Computed values

Crystal & Symmetry & System & lab value & Functional & Remark & Result \\
\hline
WReSe$_4$ & #187 & - & - & PBE & - & magnetic moment 0.1 μB/atom \\
GeSi4C5 & R3m & +3% biaxial strain in the (0001) plane & - & PET-OMat-S (machine-learned potential) & - & energy relative to the unstrained cell 30.52 meV/atom; mean in-plane stress, positive in tension 14.08 GPa \\
NaVO$_2$ & #12 & - & - & LDA & - & magnetic moment 0.0 μB/atom \\
Ti$_3$Hf$_2$C$_2$N$_3$ & #44 & under biaxial strain of +2% in the (001) plane & - & MACE-MPA-0 (machine-learned potential) & - & energy relative to the unstrained cell 15.00 meV/atom; mean in-plane stress, positive in tension 10.83 GPa \\
cubic perovskite cadmium zirconate & - & - & - & LAK & - & formation energy -2.5 eV/atom \\
Ni$_3$AgCu$_2$Sn$_2$ & #25 & under biaxial strain of +3.6% in the (001) plane & - & PBE & - & longest distance from Cu to its first shell of neighbours 3.159 Å; strain normal to the (001) plane -4.109 % \\
SnGeSi$_4$P$_8$ & #6 & - & - & PBE & - & formation energy 0.1 eV/atom \\
CaPbSn2O6 & Pmm2 & at 2.5 GPa & - & PBE & - & calculated band gap 1.2 eV \\
B2 NiAl & Pm-3m & - & - & PBE & - & longitudinal speed of sound in a polycrystal 6.590 km/s; transverse speed of sound in a polycrystal 3.496 km/s; elastic Debye temperature 506.6 K \\
Sn3PbSeS3 & Immm & - & - & rVV10 & doubtful: it includes the strain energy of another functional's geometry & energy relative to the P4/mmm order -8.262 meV/atom \\
tetragonal silicon disulfide & - & under biaxial strain of +0.75% in the (001) plane & - & r2SCAN & - & energy relative to the unstrained cell 0.145 meV/atom; mean in-plane stress, positive in tension 0.197 GPa \\
TaW$_3$O$_8$ & #65 & - & - & PBE & - & formation energy -2.0 eV/atom \\
NbTiCr$_2$N$_2$ & #99 & - & - & r2SCAN & doubtful: it includes the strain energy of another functional's geometry & formation energy -1.0 eV/atom \\
WMo$_2$ & #69 & under biaxial strain of -2% in the (100) plane & - & CHGNet 0.3.0 (machine-learned potential) & - & volume 16 Å³/atom \\
TiTaNbC$_3$ & #6 & shear strain of +4.5% between the [001] and [100] directions & - & PBEsol & - & density of states within about 0.4 eV of the Fermi level 0.321 states/eV per atom; energy relative to the unstrained cell 17.07 meV/atom; shear stress 11.19 GPa \\
TaAl3 & Cmmm & - & - & r2SCAN & - & lowest optical phonon at the zone centre (negative if imaginary) 46.89 cm⁻¹ \\
Pd$_4$Cu$_5$Sn$_3$ & #156 & fixed Ni$_4$Cu$_5$Sn$_3$ cell & - & r2SCAN & - & density of states within about 0.4 eV of the Fermi level 0.290 states/eV per atom \\
PZT 50/50 & #25 & (010) plane strained biaxially by +1.5%, remaining dimensions unchanged & - & LDA+U & - & calculated band gap 2.3 eV \\
wurtzite aluminum arsenide & #186 & fixed GaAs cell & unstrained AlAs (F-43m): shear modulus 42.4 GPa, Young's modulus 116 GPa & LDA & - & shear modulus (Hill average) 41.61 GPa; Young's modulus (Hill average) 105.6 GPa; elastic constant C11 137.7 GPa; elastic constant C12 52.06 GPa; elastic constant C13 37.18 GPa \\
Mg$_5$Se$_2$Te$_3$ & #119 & - & - & RPBE & - & formation energy -1.0 eV/atom \\
tetragonal strontium disilicide & - & - & - & PBE & - & density of states within about 0.2 eV of the Fermi level 0.294 states/eV per atom; energy relative to the P4332 structure -1.40 meV/atom; shear modulus (Hill average) 37.54 GPa; Young's modulus (Hill average) 91.64 GPa; Poisson's ratio (Hill average) 0.221; longitudinal speed of sound in a polycrystal 5.489 km/s \\
NiCu$_4$ & #12 & under biaxial strain of -0.5% in the (100) plane & - & PET-MAD-S 1.6 (machine-learned potential) & - & energy relative to the unstrained cell 0.453 meV/atom; mean in-plane stress, positive in tension -1.265 GPa \\
In2ClI & Amm2 & - & - & rVV10 & - & hole mass (harmonic mean over directions) 0.343 m_e \\
Sr$_4$Fe$_4$O$_{11}$ & #65 & ε_[001] = -2%, uniaxial & - & PBEsol & - & magnetic moment 0.7 μB/atom \\